Simulation summary

We ran HSE06 on r2SCAN geometries on an In atom (neighbours O at 2.07, 2.15, 2.21, 2.23, 2.23 and 2.25 Å; nearest metal Zn at 3.02 Å; 4.19 Å from the defect) at interstitial H (charge 0; as H on metal; nearest metals Zn at 1.7 Å, Zn at 2.8 Å, Ga at 2.9 Å, In at 3.2 Å and In at 3.3 Å) in amorphous oxide with a metal composition of In:Ga:Zn = 2:1:2 (remark: a learned potential made the glass; the structure isn't a minimum in HSE06; this method's Ga and In couplings were 30 to 70% too small in two measured radicals; the isotropic part lacks core polarization; this form is never the stable one in HSE06) and found that its isotropic ¹¹⁵In hyperfine coupling is -26.8 MHz, its principal ¹¹⁵In hyperfine value (smallest in size) is -25.1 MHz, its principal ¹¹⁵In hyperfine value (middle in size) is -27.4 MHz and its principal ¹¹⁵In hyperfine value (largest in size) is -27.8 MHz.

When an In atom (neighbours O at 2.14, 2.15, 2.15, 2.19, 2.25 and 2.27 Å; nearest metal Zn at 2.97 Å; 2.95 Å from the defect) at interstitial H (charge 0; as H on metal; nearest metals Zn at 1.7 Å, Ga at 2.5 Å, In at 2.8 Å, Ga at 2.9 Å and In at 2.9 Å) in amorphous oxide with a metal composition of In:Ga:Zn = 3:2:1 is calculated with LAK on r2SCAN geometries (remark: a learned potential made the glass; the isotropic part lacks core polarization; this form is never the stable one in HSE06), the isotropic ¹¹⁵In hyperfine coupling is -60.6 MHz, the principal ¹¹⁵In hyperfine value (smallest in size) is -59.3 MHz, the principal ¹¹⁵In hyperfine value (middle in size) is -59.7 MHz and the principal ¹¹⁵In hyperfine value (largest in size) is -62.9 MHz.

When an In atom (neighbours O at 2.12, 2.19, 2.19, 2.23, 2.24 and 2.47 Å; nearest metal Zn at 3.09 Å; 4.97 Å from the defect) at an O vacancy (charge +1; the missing O was bonded to 3 In and 1 Zn; nearest metals Zn at 2.0 Å, In at 2.1 Å, In at 2.6 Å, In at 3.1 Å and Zn at 3.6 Å) in amorphous oxide with a metal composition of In:Ga:Zn = 4:2:3 is calculated with HSE06 on r2SCAN geometries (remark: not checked against measurements; a learned potential made the glass; it may ionize in a larger cell; this method's Ga and In couplings were 30 to 70% too small in two measured radicals; the isotropic part lacks core polarization; this form is never the stable one in HSE06), the isotropic ¹¹⁵In hyperfine coupling is 221 MHz, the principal ¹¹⁵In hyperfine value (smallest in size) is 216 MHz, the principal ¹¹⁵In hyperfine value (middle in size) is 216 MHz and the principal ¹¹⁵In hyperfine value (largest in size) is 231 MHz.

When an In atom (neighbours O at 2.05, 2.06, 2.07, 2.12 and 2.56 Å; nearest metal Ga at 3.07 Å; 2.69 Å from the defect) at interstitial H (charge 0; as H on metal; nearest metals Zn at 1.8 Å, Zn at 1.8 Å, In at 2.7 Å, Ga at 2.9 Å and In at 3.1 Å) in low-density amorphous structure of InGaZnO$_4$ at 4.75 grams per cubic centimetre is calculated with LAK on r2SCAN geometries (remark: a learned potential made the glass; the structure isn't a minimum in HSE06; the isotropic part lacks core polarization; this form is never the stable one in HSE06), the isotropic ¹¹⁵In hyperfine coupling is -50.2 MHz, the principal ¹¹⁵In hyperfine value (smallest in size) is -48.7 MHz, the principal ¹¹⁵In hyperfine value (middle in size) is -49.2 MHz and the principal ¹¹⁵In hyperfine value (largest in size) is -52.8 MHz.

When an In atom (neighbours O at 2.11, 2.14, 2.16, 2.17 and 2.30 Å; nearest metal Zn at 3.02 Å; 2.6 Å from the defect) at an O vacancy (charge +1; the missing O was bonded to 1 In and 3 Zn; nearest metals Zn at 1.9 Å, Zn at 2.0 Å, Zn at 2.4 Å, In at 2.6 Å and Zn at 3.1 Å) in amorphous In-Zn oxide (In:Zn = 1:3) is calculated with LAK on r2SCAN geometries (remark: not checked against measurements; a learned potential made the glass; it may ionize in a larger cell; the isotropic part lacks core polarization; this form is never the stable one in HSE06), the isotropic ¹¹⁵In hyperfine coupling is 87.0 MHz, the principal ¹¹⁵In hyperfine value (smallest in size) is 84.0 MHz, the principal ¹¹⁵In hyperfine value (middle in size) is 84.0 MHz and the principal ¹¹⁵In hyperfine value (largest in size) is 94.0 MHz.

When an In atom (neighbours O at 2.08, 2.11, 2.12, 2.13 and 2.19 Å; nearest metal Ga at 3.07 Å; 4.79 Å from the defect) at an O vacancy (charge +1; the missing O was bonded to 2 In and 1 Ga; nearest metals Ga at 1.6 Å, In at 2.0 Å, Zn at 3.2 Å, Zn at 3.3 Å and In at 3.3 Å) in amorphous In-Ga-Zn oxide (In:Ga:Zn = 5:1:6) is calculated with r²SCAN (remark: not checked against measurements; a learned potential made the glass; this method's Ga and In couplings were 30 to 70% too small in two measured radicals; the isotropic part lacks core polarization; this form is never the stable one in HSE06), the isotropic ¹¹⁵In hyperfine coupling is 24.7 MHz, the principal ¹¹⁵In hyperfine value (smallest in size) is 22.0 MHz, the principal ¹¹⁵In hyperfine value (middle in size) is 22.8 MHz and the principal ¹¹⁵In hyperfine value (largest in size) is 29.2 MHz.

We ran r²SCAN on an In atom (neighbours O at 2.11, 2.12, 2.16, 2.22 and 2.29 Å; nearest metal In at 3.28 Å; 5.09 Å from the defect) at an O vacancy (charge +1; the missing O was bonded to 2 In and 1 Ga; nearest metals Ga at 1.9 Å, In at 2.7 Å, Ga at 3.0 Å, Ga at 3.2 Å and In at 3.2 Å) in amorphous In-Ga mixed oxide with a molar In-to-Ga ratio of 1:2 (remark: not checked against measurements; a learned potential made the glass; it may ionize in a larger cell; this method's Ga and In couplings were 30 to 70% too small in two measured radicals; the isotropic part lacks core polarization; this form is never the stable one in HSE06) and found that its isotropic ¹¹⁵In hyperfine coupling is 206 MHz, its principal ¹¹⁵In hyperfine value (smallest in size) is 204 MHz, its principal ¹¹⁵In hyperfine value (middle in size) is 205 MHz and its principal ¹¹⁵In hyperfine value (largest in size) is 207 MHz.

We ran HSE06 on r2SCAN geometries on an In atom (neighbours O at 2.13, 2.14, 2.18 and 2.20 Å; nearest metal Zn at 3.16 Å; 2.08 Å from the defect) with the most spin in its sphere at an O vacancy (charge +1; the missing O was bonded to 2 In and 2 Zn; nearest metals Zn at 2.0 Å, In at 2.1 Å, In at 2.4 Å, Zn at 2.8 Å and In at 3.4 Å) in amorphous In-Ga-Zn oxide (In:Ga:Zn = 2:1:3) (remark: not checked against measurements; a learned potential made the glass; it may ionize in a larger cell; this method's Ga and In couplings were 30 to 70% too small in two measured radicals; the isotropic part lacks core polarization; this form is never the stable one in HSE06) and found that its isotropic ¹¹⁵In hyperfine coupling is 4261 MHz, its principal ¹¹⁵In hyperfine value (smallest in size) is 4194 MHz, its principal ¹¹⁵In hyperfine value (middle in size) is 4197 MHz and its principal ¹¹⁵In hyperfine value (largest in size) is 4390 MHz.

We ran HSE06 on r2SCAN geometries on an In atom (neighbours O at 2.14, 2.17, 2.19, 2.19, 2.20 and 2.32 Å; nearest metal Zn at 3.10 Å; 4.38 Å from the defect) at interstitial H (charge 0; as H on metal; nearest metals Zn at 1.7 Å, Zn at 1.9 Å, Zn at 2.5 Å, Zn at 3.1 Å and Zn at 3.1 Å) in amorphous In-Zn mixed oxide with a molar In-to-Zn ratio of 1:1 (remark: a learned potential made the glass; the structure isn't a minimum in HSE06; this method's Ga and In couplings were 30 to 70% too small in two measured radicals; the isotropic part lacks core polarization; this form is never the stable one in HSE06) and found that its isotropic ¹¹⁵In hyperfine coupling is -22.6 MHz, its principal ¹¹⁵In hyperfine value (smallest in size) is -20.7 MHz, its principal ¹¹⁵In hyperfine value (middle in size) is -23.3 MHz and its principal ¹¹⁵In hyperfine value (largest in size) is -23.7 MHz.

We ran HSE06 on r2SCAN geometries on an In atom (neighbours O at 2.06, 2.08, 2.11 and 2.39 Å; nearest metal Ga at 2.97 Å; 5.2 Å from the defect) at an O vacancy holding one H (charge 0; as H on metal; the missing O was bonded to 3 Ga; nearest metals Ga at 1.8 Å, Ga at 1.8 Å, Ga at 2.4 Å, Ga at 3.4 Å and Ga at 3.5 Å) in amorphous In-Ga mixed oxide with a molar In-to-Ga ratio of 1:5 (remark: not checked against measurements; a learned potential made the glass; this method's Ga and In couplings were 30 to 70% too small in two measured radicals; the isotropic part lacks core polarization; this form is never the stable one in HSE06) and found that its isotropic ¹¹⁵In hyperfine coupling is 1829 MHz, its principal ¹¹⁵In hyperfine value (smallest in size) is 1758 MHz, its principal ¹¹⁵In hyperfine value (middle in size) is 1768 MHz and its principal ¹¹⁵In hyperfine value (largest in size) is 1962 MHz.

When an In atom (neighbours O at 2.18, 2.19, 2.19, 2.22, 2.23 and 2.23 Å; nearest metal Ga at 3.12 Å; 3.92 Å from the defect) at an O vacancy holding one H (charge 0; as H on metal; the missing O was bonded to 1 In and 2 Ga; nearest metals In at 1.5 Å, Ga at 1.8 Å, Zn at 2.3 Å, Ga at 2.8 Å and Zn at 3.7 Å) in amorphous oxide with a metal composition of In:Ga:Zn = 1:2:1 is calculated with HSE06 on r2SCAN geometries (remark: not checked against measurements; a learned potential made the glass; this method's Ga and In couplings were 30 to 70% too small in two measured radicals; the isotropic part lacks core polarization; this form is never the stable one in HSE06), the isotropic ¹¹⁵In hyperfine coupling is -27.8 MHz, the principal ¹¹⁵In hyperfine value (smallest in size) is -27.6 MHz, the principal ¹¹⁵In hyperfine value (middle in size) is -27.7 MHz and the principal ¹¹⁵In hyperfine value (largest in size) is -28.2 MHz.

We ran HSE06 on r2SCAN geometries on an In atom (neighbours O at 2.14, 2.18, 2.19, 2.20, 2.27 and 2.29 Å; nearest metal Ga at 3.02 Å; 3.91 Å from the defect) at an O vacancy (charge +1; the missing O was bonded to 2 In and 1 Ga; nearest metals In at 1.9 Å, Ga at 2.2 Å, In at 2.2 Å, Zn at 3.8 Å and In at 3.9 Å) in amorphous oxide with a metal composition of In:Ga:Zn = 2:1:1 (remark: not checked against measurements; a learned potential made the glass; this method's Ga and In couplings were 30 to 70% too small in two measured radicals; the isotropic part lacks core polarization; this form is never the stable one in HSE06) and found that its isotropic ¹¹⁵In hyperfine coupling is -17.5 MHz, its principal ¹¹⁵In hyperfine value (smallest in size) is -17.2 MHz, its principal ¹¹⁵In hyperfine value (middle in size) is -17.5 MHz and its principal ¹¹⁵In hyperfine value (largest in size) is -17.7 MHz.

When an In atom (neighbours O at 2.06, 2.08, 2.12, 2.14 and 2.32 Å; nearest metal In at 3.24 Å; 4.77 Å from the defect) at an O vacancy (charge +1; the missing O was bonded to 2 Ga and 1 Zn; nearest metals Ga at 1.7 Å, Ga at 1.7 Å, Zn at 2.6 Å, Ga at 3.3 Å and Zn at 3.5 Å) in amorphous In-Ga-Zn oxide (In:Ga:Zn = 1:3:2) is calculated with r²SCAN (remark: not checked against measurements; a learned potential made the glass; this method's Ga and In couplings were 30 to 70% too small in two measured radicals; the isotropic part lacks core polarization; this form is never the stable one in HSE06), the isotropic ¹¹⁵In hyperfine coupling is 74.9 MHz, the principal ¹¹⁵In hyperfine value (smallest in size) is 71.7 MHz, the principal ¹¹⁵In hyperfine value (middle in size) is 72.0 MHz and the principal ¹¹⁵In hyperfine value (largest in size) is 81.0 MHz.

When an In atom (neighbours O at 2.11, 2.17, 2.17, 2.18, 2.29 and 2.32 Å; nearest metal Zn at 3.25 Å; 5.1 Å from the defect) at an O vacancy (charge +1; the missing O was bonded to 3 In and 1 Zn; nearest metals In at 1.9 Å, In at 2.1 Å, In at 2.7 Å, Zn at 2.7 Å and In at 3.6 Å) in amorphous oxide with a metal composition of In:Ga:Zn = 5:1:3 is calculated with r²SCAN (remark: not checked against measurements; a learned potential made the glass; it may ionize in a larger cell; this method's Ga and In couplings were 30 to 70% too small in two measured radicals; the isotropic part lacks core polarization; this form is never the stable one in HSE06), the isotropic ¹¹⁵In hyperfine coupling is 77.1 MHz, the principal ¹¹⁵In hyperfine value (smallest in size) is 75.0 MHz, the principal ¹¹⁵In hyperfine value (middle in size) is 75.2 MHz and the principal ¹¹⁵In hyperfine value (largest in size) is 81.2 MHz.

When an In atom (neighbours O at 2.07, 2.08, 2.12, 2.24 and 2.34 Å; nearest metal Zn at 3.00 Å; 2.47 Å from the defect) at an O vacancy holding one H (charge 0; as H on metal; the missing O was bonded to 2 In, 1 Ga and 1 Zn; nearest metals Zn at 1.9 Å, In at 1.9 Å, Zn at 2.7 Å, In at 2.7 Å and In at 3.5 Å) in amorphous oxide with a metal composition of In:Ga:Zn = 4:1:1 is calculated with LAK on r2SCAN geometries (remark: not checked against measurements; a learned potential made the glass; it may ionize in a larger cell; the isotropic part lacks core polarization; this form is never the stable one in HSE06), the isotropic ¹¹⁵In hyperfine coupling is 49.2 MHz, the principal ¹¹⁵In hyperfine value (smallest in size) is 45.4 MHz, the principal ¹¹⁵In hyperfine value (middle in size) is 46.1 MHz and the principal ¹¹⁵In hyperfine value (largest in size) is 56.2 MHz.

When an In atom (neighbours O at 2.06, 2.11, 2.14, 2.17 and 2.30 Å; nearest metal Ga at 2.92 Å; 2.34 Å from the defect) at an O vacancy (charge +1; the missing O was bonded to 3 In and 1 Ga; nearest metals Ga at 2.1 Å, In at 2.1 Å, In at 2.3 Å, In at 2.5 Å and Ga at 3.3 Å) in amorphous In-Ga mixed oxide with a molar In-to-Ga ratio of 1:1 is calculated with HSE06 on r2SCAN geometries (remark: not checked against measurements; a learned potential made the glass; this method's Ga and In couplings were 30 to 70% too small in two measured radicals; the isotropic part lacks core polarization; this form is never the stable one in HSE06), the isotropic ¹¹⁵In hyperfine coupling is 337 MHz, the principal ¹¹⁵In hyperfine value (smallest in size) is 323 MHz, the principal ¹¹⁵In hyperfine value (middle in size) is 325 MHz and the principal ¹¹⁵In hyperfine value (largest in size) is 364 MHz.

When an In atom (neighbours O at 2.08, 2.11, 2.19, 2.20, 2.34 and 2.35 Å; nearest metal In at 3.12 Å; 6.65 Å from the defect) at an O vacancy holding one H (charge 0; as H on metal; the missing O was bonded to 4 In; nearest metals In at 2.0 Å, In at 2.2 Å, In at 2.2 Å, In at 2.7 Å and Zn at 3.6 Å) in amorphous In-Zn oxide (In:Zn = 2:1) is calculated with LAK on r2SCAN geometries (remark: not checked against measurements; a learned potential made the glass; it may ionize in a larger cell; the isotropic part lacks core polarization; this form is never the stable one in HSE06), the isotropic ¹¹⁵In hyperfine coupling is 89.0 MHz, the principal ¹¹⁵In hyperfine value (smallest in size) is 86.0 MHz, the principal ¹¹⁵In hyperfine value (middle in size) is 86.0 MHz and the principal ¹¹⁵In hyperfine value (largest in size) is 94.0 MHz.

We ran LAK on r2SCAN geometries on an In atom (neighbours O at 2.10, 2.13, 2.15, 2.21 and 2.38 Å; nearest metal Zn at 3.00 Å; 2.2 Å from the defect) at an O vacancy (charge +1; the missing O was bonded to 1 In and 2 Zn; nearest metals Zn at 1.7 Å, Zn at 2.2 Å, In at 2.2 Å, Zn at 2.8 Å and In at 3.2 Å) in amorphous In-Ga-Zn oxide (In:Ga:Zn = 1:1:2) (remark: not checked against measurements; a learned potential made the glass; it may ionize in a larger cell; the isotropic part lacks core polarization; this form is never the stable one in HSE06) and found that its isotropic ¹¹⁵In hyperfine coupling is 591 MHz, its principal ¹¹⁵In hyperfine value (smallest in size) is 569 MHz, its principal ¹¹⁵In hyperfine value (middle in size) is 570 MHz and its principal ¹¹⁵In hyperfine value (largest in size) is 636 MHz.

When an In atom (neighbours O at 2.06, 2.09, 2.13, 2.15 and 2.18 Å; nearest metal Ga at 2.88 Å; 4.7 Å from the defect) at an O vacancy holding one H (charge 0; as H on metal; the missing O was bonded to 2 In and 1 Ga; nearest metals In at 1.9 Å, In at 2.0 Å, Ga at 2.7 Å, In at 3.4 Å and In at 3.6 Å) in amorphous In-Ga oxide (In:Ga = 2:1) is calculated with LAK on r2SCAN geometries (remark: not checked against measurements; a learned potential made the glass; it may ionize in a larger cell; the isotropic part lacks core polarization; this form is never the stable one in HSE06), the isotropic ¹¹⁵In hyperfine coupling is 112 MHz, the principal ¹¹⁵In hyperfine value (smallest in size) is 111 MHz, the principal ¹¹⁵In hyperfine value (middle in size) is 112 MHz and the principal ¹¹⁵In hyperfine value (largest in size) is 114 MHz.

We ran LAK on r2SCAN geometries on an In atom (neighbours O at 2.01, 2.07 and 2.17 Å; nearest metal Zn at 3.36 Å; 1.79 Å from the defect) with the most spin in its sphere at an O vacancy (charge +1; the missing O was bonded to 3 In; nearest metals In at 1.8 Å, In at 2.0 Å, In at 2.2 Å, In at 3.6 Å and In at 3.6 Å) in amorphous In-Zn mixed oxide with a molar In-to-Zn ratio of 5:1 (remark: not checked against measurements; a learned potential made the glass; the isotropic part lacks core polarization; this form is never the stable one in HSE06) and found that its isotropic ¹¹⁵In hyperfine coupling is 2628 MHz, its principal ¹¹⁵In hyperfine value (smallest in size) is 2535 MHz, its principal ¹¹⁵In hyperfine value (middle in size) is 2536 MHz and its principal ¹¹⁵In hyperfine value (largest in size) is 2813 MHz.

We ran r²SCAN on an In atom (neighbours O at 2.04, 2.06 and 2.12 Å; H at 2.29 Å; nearest metal In at 3.23 Å; 2.07 Å from the defect) with the most spin in its sphere at an O vacancy holding one H (charge 0; as H on metal; the missing O was bonded to 4 In; nearest metals In at 2.1 Å, In at 2.1 Å, In at 2.6 Å, In at 2.6 Å and In at 2.9 Å) in amorphous In-Ga-Zn oxide (In:Ga:Zn = 3:1:1) (remark: not checked against measurements; a learned potential made the glass; it may ionize in a larger cell; this method's Ga and In couplings were 30 to 70% too small in two measured radicals; the isotropic part lacks core polarization; this form is never the stable one in HSE06) and found that its isotropic ¹¹⁵In hyperfine coupling is 4222 MHz, its principal ¹¹⁵In hyperfine value (smallest in size) is 4130 MHz, its principal ¹¹⁵In hyperfine value (middle in size) is 4132 MHz and its principal ¹¹⁵In hyperfine value (largest in size) is 4402 MHz.

When an In atom (neighbours O at 2.09, 2.13, 2.15, 2.24, 2.26 and 2.31 Å; nearest metal In at 3.25 Å; 3.88 Å from the defect) at an O vacancy (charge +1; the missing O was bonded to 1 In, 1 Ga and 1 Zn; nearest metals Ga at 1.7 Å, Zn at 2.0 Å, In at 2.1 Å, In at 3.2 Å and Zn at 3.5 Å) in amorphous oxide with a metal composition of In:Ga:Zn = 2:3:1 is calculated with LAK on r2SCAN geometries (remark: not checked against measurements; a learned potential made the glass; the isotropic part lacks core polarization; this form is never the stable one in HSE06), the isotropic ¹¹⁵In hyperfine coupling is 49.4 MHz, the principal ¹¹⁵In hyperfine value (smallest in size) is 47.1 MHz, the principal ¹¹⁵In hyperfine value (middle in size) is 47.3 MHz and the principal ¹¹⁵In hyperfine value (largest in size) is 53.7 MHz.

We ran HSE06 on r2SCAN geometries on an In atom (neighbours O at 2.03, 2.03, 2.10 and 2.13 Å; nearest metal Ga at 3.12 Å; 5.31 Å from the defect) at an O vacancy (charge +1; the missing O was bonded to 2 In and 1 Ga; nearest metals Ga at 2.0 Å, In at 2.3 Å, In at 2.4 Å, Ga at 2.9 Å and In at 3.5 Å) in amorphous In-Ga mixed oxide with a molar In-to-Ga ratio of 3:1 (remark: not checked against measurements; a learned potential made the glass; it may ionize in a larger cell; this method's Ga and In couplings were 30 to 70% too small in two measured radicals; the isotropic part lacks core polarization; this form is never the stable one in HSE06) and found that its isotropic ¹¹⁵In hyperfine coupling is 190 MHz, its principal ¹¹⁵In hyperfine value (smallest in size) is 188 MHz, its principal ¹¹⁵In hyperfine value (middle in size) is 189 MHz and its principal ¹¹⁵In hyperfine value (largest in size) is 194 MHz.

We ran LAK on r2SCAN geometries on an In atom (neighbours O at 2.02, 2.15, 2.23 and 2.45 Å; nearest metal In at 3.21 Å; 1.73 Å from the defect) with the most spin in its sphere at an O vacancy (charge +1; the missing O was bonded to 2 In, 1 Ga and 1 Zn; nearest metals In at 1.7 Å, In at 1.9 Å, Ga at 2.2 Å, Zn at 3.0 Å and Ga at 3.4 Å) in amorphous oxide with a metal composition of In:Ga:Zn = 3:1:2 (remark: not checked against measurements; a learned potential made the glass; it may ionize in a larger cell; the isotropic part lacks core polarization; this form is never the stable one in HSE06) and found that its isotropic ¹¹⁵In hyperfine coupling is 3058 MHz, its principal ¹¹⁵In hyperfine value (smallest in size) is 2980 MHz, its principal ¹¹⁵In hyperfine value (middle in size) is 2989 MHz and its principal ¹¹⁵In hyperfine value (largest in size) is 3205 MHz.

When an In atom (neighbours O at 2.07, 2.08, 2.10, 2.15 and 2.19 Å; nearest metal Ga at 2.86 Å; 2.41 Å from the defect) at an O vacancy (charge +1; the missing O was bonded to 1 In and 3 Zn; nearest metals Zn at 1.7 Å, Zn at 1.7 Å, Zn at 1.9 Å, In at 2.4 Å and Ga at 3.6 Å) in amorphous oxide with a metal composition of In:Ga:Zn = 1:1:4 is calculated with LAK on r2SCAN geometries (remark: not checked against measurements; a learned potential made the glass; the isotropic part lacks core polarization; this form is never the stable one in HSE06), the isotropic ¹¹⁵In hyperfine coupling is -63.4 MHz, the principal ¹¹⁵In hyperfine value (smallest in size) is -58.7 MHz, the principal ¹¹⁵In hyperfine value (middle in size) is -65.4 MHz and the principal ¹¹⁵In hyperfine value (largest in size) is -66.2 MHz.